Calculated properties

| formula | space group | functional | remark | top zone-centre optical mode [1/cm] |
|---|---|---|---|---|
| In2S2Te | I41md | PET-MAD-S 1.6 (machine-learned potential) | without LO-TO splitting | 338 |